Calculations on Hf$_4$GeC$_2$Bi (space group P-6m2) with HSE (remark: doubtful: it includes the strain energy of another functional's geometry) yield an E$_f$ of -0.78 eV atom⁻¹.